Calculated properties

* bare Cu(111), reaction Hf(OtBu)4 → Hf(OtBu)3* + OtBu* (Hf(OtBu)4 = tetrakis(tert-butoxo)hafnium) at a full inhibitor layer of pyridine (bound by pyridine → C5H4N* + ½ H2; 4.7 per nm²), 1.48 nm² cell, gas at 10 Pa: transition-state theory on r²SCAN+rVV10 (remark: not checked against measurements; a surface atom is drawn up, over an unknown barrier; from a constrained structure, not a true saddle; with estimated vibrations) log10(A / s⁻¹) for the reaction from the adsorbed state at 250 °C 12.7, decadic logarithm of the rate coefficient in s⁻¹ for reaction out of the adsorbed state at 250 °C -28.7
* amorphous SiO2 with 4.1 OH per nm², reaction MoF6 → MoF5* + F* at a full inhibitor layer of ethanol (bound by EtOH + OH* → C2H5O* + H2O; 3.4 per nm²), 1.45 nm² cell, gas at 10 Pa: transition-state theory on r²SCAN+rVV10 (remark: not checked against measurements; one patch of a glass that a learned potential made; the slab has a lower form; with estimated vibrations) log10(A / s⁻¹) for the reaction from the adsorbed state at 400 °C 11.3, decadic logarithm of the rate coefficient in s⁻¹ for reaction out of the adsorbed state at 400 °C 6.1
* a-Ta2O5 (4.7 OH/nm²), reaction O-[C5H13O2Si]* + HfCl4 → O-HfCl3* + [C5H13O2Si]Cl at a full inhibitor layer of trimethoxy(propyl)silane (bound by Si(nPr)(OMe)3 + H* → SiC5H13O2* + CH4O; 1.6 per nm²), less one molecule per cell,, at a gas pressure of 10 Pa, in a 1.27 nm² simulation cell: transition-state theory on r²SCAN+rVV10 (remark: not checked against measurements; one patch of a glass that a learned potential made; the slab has a lower form; with estimated vibrations) log10(A / s⁻¹) for the reaction from the adsorbed state at 250 °C 13.1, decadic logarithm of the rate coefficient in s⁻¹ for reaction out of the adsorbed state at 250 °C -10.5
* a-Al2O3 (7.2 OH/nm²), reaction O-H* + MoCl5 → O-MoCl4* + HCl at a full inhibitor layer of phenol (bound by phenol + OH* → C6H5O* + H2O; 3.6 per nm²), less one molecule per cell,, at a gas pressure of 10 Pa, in a 1.11 nm² simulation cell: transition-state theory on r²SCAN+rVV10 (remark: not checked against measurements; one patch of a glass that a learned potential made; the slab has a lower form; with estimated vibrations) log10(A / s⁻¹) for the reaction from the adsorbed state at 400 °C 13.2, decadic logarithm of the rate coefficient in s⁻¹ for reaction out of the adsorbed state at 400 °C 5.2
* Mo (110), bare, reaction SiMe3(NMe2) → SiC4H12N* + CH3* (SiMe3(NMe2) = (dimethylamino)trimethylsilane), at a gas pressure of 10 Pa, in a 1.12 nm² simulation cell: transition-state theory on r²SCAN+rVV10 (remark: this method missed its lab check on sticking probabilities; with estimated vibrations) log10(A / s⁻¹) for the reaction from the adsorbed state at 250 °C 11.0, decadic logarithm of the rate coefficient in s⁻¹ for reaction out of the adsorbed state at 250 °C 6.7
* W (110), bare, reaction Hf(NMe2)4 → C8H23HfN4* + H* (by C-H scission; Hf(NMe2)4 = tetrakis(dimethylamido)hafnium) at a full inhibitor layer of pyrrole (bound by pyrrole → C4H4N* + ½ H2; 4.7 per nm²), at a gas pressure of 10 Pa, in a 1.48 nm² simulation cell: transition-state theory on r²SCAN+rVV10 (remark: not checked against measurements; an unconfirmed saddle; with estimated vibrations) log10(A / s⁻¹) for the reaction from the adsorbed state at 250 °C 8.5, decadic logarithm of the rate coefficient in s⁻¹ for reaction out of the adsorbed state at 250 °C -10.3
* clean TiN(100), reaction Ru(EtCp)(dmpd) → Ru(EtCp)* + dmpd* (Ru(EtCp)(dmpd) = (2,4-dimethylpentadienyl)(ethylcyclopentadienyl)ruthenium) at a full inhibitor layer of acetylacetone (enol) (bound by Hacac → C5H7O2* + ½ H2; 3.4 per nm²), at a gas pressure of 10 Pa, in a 1.78 nm² simulation cell: transition-state theory on r²SCAN+rVV10 (remark: not checked against measurements; a surface atom is drawn up, over an unknown barrier; from a constrained structure, not a true saddle; its electronic state is in doubt; with estimated vibrations) log10(A / s⁻¹) for the reaction from the adsorbed state at 250 °C 13.6, decadic logarithm of the rate coefficient in s⁻¹ for reaction out of the adsorbed state at 250 °C -55.2
* a-HfO2 (6.7 OH/nm²), reaction O-H* + Hf(NMe2)4 → O-Hf(NMe2)3* + HNMe2 (Hf(NMe2)4 = tetrakis(dimethylamido)hafnium) at a full inhibitor layer of bis(dimethylamino)dimethylsilane (bound by SiMe2(NMe2)2 + H* → SiC4H12N* + C2H7N; 1.7 per nm²), less one molecule per cell,, at a gas pressure of 10 Pa, in a 1.19 nm² simulation cell: transition-state theory on r²SCAN+rVV10 (remark: not checked against measurements; one patch of a glass that a learned potential made; other bonds change too; with estimated vibrations) log10(A / s⁻¹) for the reaction from the adsorbed state at 250 °C 9.9, decadic logarithm of the rate coefficient in s⁻¹ for reaction out of the adsorbed state at 250 °C 11.8, log10(k_rev/s⁻¹) at 250 °C 12.4, log10 of the reaction probability at 250 °C 0.0
* Ru (0001), bare, reaction HfCp(NMe2)3 → Hf(C5H5)(NMe2)2* + NMe2* (HfCp(NMe2)3 = (cyclopentadienyl)tris(dimethylamido)hafnium) at a full inhibitor layer of trimethylamine (bound by NMe3 → C3H8N* + ½ H2; 3.2 per nm²), at a gas pressure of 10 Pa, in a 1.57 nm² simulation cell: transition-state theory on r²SCAN+rVV10 (remark: not checked against measurements; from a constrained structure, not a true saddle; the inhibitors move aside, over an unknown barrier; with estimated vibrations) log10(A / s⁻¹) for the reaction from the adsorbed state at 250 °C 8.4, decadic logarithm of the rate coefficient in s⁻¹ for reaction out of the adsorbed state at 250 °C -16.4
* amorphous Si3N4 with 4.3 NH2 and 4.3 NH per 100 Å² of surface, reaction N-H* + MoO2Br2 → N-MoOBr2(OH)*, at a gas pressure of 10 Pa, in a 1.16 nm² simulation cell: transition-state theory on r²SCAN+rVV10 (remark: this method missed its lab check on sticking probabilities; a lower path may exist; its edge-sharing tetrahedra may be unusually reactive; one patch of a glass that a learned potential made; the slab has a lower form; with estimated vibrations) log10(A / s⁻¹) for the reaction from the adsorbed state at 250 °C 12.5, decadic logarithm of the rate coefficient in s⁻¹ for reaction out of the adsorbed state at 250 °C 5.0